{"compound": "Ir", "space_group": "Fm-3m, cubic", "system": "suspended (100)-oriented film, 0.39 nm in thickness,, number of atomic layers: 2, T: 300 K, transport axis: [001]", "method": "RPBE on rescaled r²SCAN geometries", "remark": "not checked against measurements; the relaxation wasn't fully converged; functionals differ widely on its moments", "ballistic conductance per unit width at E − E_F = -0.2 eV [G₀/nm]": 12.2, "ballistic conductance per unit width at E − E_F = -0.1 eV [G₀/nm]": 12.4, "ballistic conductance per unit width at E − E_F = +0.1 eV [G₀/nm]": 10.7, "ballistic conductance per unit width at E − E_F = +0.2 eV [G₀/nm]": 10.4}
{"compound": "a-Si3N4 with 4.3 NH2/nm² and 4.3 NH/nm²", "system": "reaction N-H* + MoO2Cl2 → N-MoO2Cl* + HCl at a full inhibitor layer of butylamine (bound by BuNH2 → C4H11N*; 1.7 per nm²), less one molecule per cell,, in-plane cell area 1.16 nm², pressure of the gas 10 Pa", "method": "transition-state theory on HSE06-D3(BJ)//r²SCAN+rVV10", "remark": "not checked against measurements; from a constrained structure, not a true saddle; its edge-sharing tetrahedra may be unusually reactive; one patch of a glass that a learned potential made; the products lie above the transition state; the slab has a lower form; with estimated vibrations", "log10 of the net rate per site in s⁻¹ at 250 °C, for this reaction in the absence of competing ones": 4.2, "log10 of the net rate per site in s⁻¹ at 400 °C, for this reaction in the absence of competing ones": 4.2, "log10 of the net rate per site in s⁻¹ at 550 °C, for this reaction in the absence of competing ones": 4.1}
{"compound": "isolated neutral C–S atom pair", "system": "head-on impact, CM-frame energies, lowest electronic state obtained", "method": "scalar-relativistic LDA", "remark": "not checked against measurements", "apsis of the collision at 1000 eV [Å]": 0.3014}
{"compound": "pristine monoclinic HfO2(-111)", "system": "one impact of a neutral 35 eV Ar atom, incident along the normal, aimed at a point 0.1 Å from the highest atom, which is O, on a line that passes 0.10 Å from O at the top and 1.82 Å from Hf 0.9 Å below the top, slab at 0 K", "method": "r²SCAN+rVV10 on r²SCAN geometries", "remark": "not checked against measurements; one trajectory, not a mean", "lasting change in total energy on going from the undisturbed target and free incident particle to the relaxed target plus any departed particles at rest [eV]": 1.45}
{"compound": "amorphous Ta2O5 with 4.7 OH/nm²", "system": "reaction O-H* + Ru(tmm)(CO)3 → O-Ru(CO)3(tmm·H)* (Ru(tmm)(CO)3 = tricarbonyl(trimethylenemethane)ruthenium), cell footprint 1.27 nm²", "method": "r²SCAN+rVV10", "remark": "this method missed its lab check on barriers; a lower path may exist; one patch of a glass that a learned potential made; the slab has a lower form", "activation barrier from the adsorbed state [eV]": 1.22, "transition-state energy relative to the separated reactants [eV]": 0.26}
{"compound": "Cl-atom loss on electron ionization of gaseous Si(GeH3)Cl3 (products: Si(GeH3)Cl2⁺ + Cl + 2 e⁻)", "method": "B2GP-PLYP-D3(BJ)//ωB97X-D3(BJ)", "remark": "not checked against measurements", "0 K thermochemical threshold energy [eV]": 11.72}
{"compound": "interstitial chlorine in amorphous indium zinc oxide (In:Zn = 1:2)", "system": "at a site where it rests at charge -1 as a chloride ion, with Cl bonded to Zn at 2.47 Å, Zn at 2.50 Å, Zn at 2.61 Å, In at 2.65 Å, Fermi level at the conduction band minimum, against ½Cl2", "method": "HSE06 (relaxed in HSE06)", "remark": "a learned potential made the glass; not checked against measurements; one site in one model", "formation energy in charge state -1 [eV]": -1.04}
{"compound": "pristine Ta(110)", "system": "reaction HfCl4 → HfCl2* + Cl* + Cl* (in which further bonds part too), cell footprint 1.23 nm²", "method": "rev-vdW-DF2//r²SCAN+rVV10", "remark": "r2SCAN+rVV10 missed its lab check on barriers; a higher saddle may lie on the way", "transition-state energy relative to the separated reactants [eV]": -2.83, "greatest barrier out of a local minimum on the reaction path [eV]": 0.04}